DFT results

Compound & Space group & System & Functional & Remark & Result & measured \\
\hline
NiMn & No. 123 & - & PBE & doubtful & electronic density of states near the Fermi level (within about 0.4 eV) 0.931 states/eV per atom & - \\
Ti & No. 225 & - & PBEsol & - & bulk modulus B_0 115 GPa & Ti (P63/mmc): bulk modulus 105.1 GPa (isothermal) \\
ordered SnTe₀.₅Se₀.₅ & No. 26 & - & vdW-DF-C09 & - & volume 29.1 Å^3/atom & - \\
WMoS₂Te₂ & No. 156 & ε_biax = -3% in the (0001) plane & PBE+D3(BJ) & - & strain perpendicular to the (0001) plane 1.149 % & - \\